Simulation summary

[LDA] PbZrO3 in P4mm: calculated bandgap = 2.1 eV
[PBE] ordered CuCl0.25I0.75 in Cm, +5.4% [001]/[010] shear strain: conduction-band effective mass = 0.16 mₑ